low-density a-InGaZnO4 model with ρ = 5.24 g·cm⁻³, O atom (bonded to 2 Ga and 1 Zn; 2.83 Å from the defect) at interstitial H (charge -1; as a hydroxyl; nearest metals Zn at 2.4 Å, Zn at 2.4 Å, Ga at 2.7 Å, In at 3.0 Å and Zn at 3.4 Å); HSE06 on r2SCAN geometries (remark: such values missed their lab check; a learned potential made the glass; metals trap two of the electrons, and in HSE06 such forms are almost never as stable as charge +1; includes a lasting rearrangement of the glass); ¹⁷O QCC (C_Q): 5.40 MHz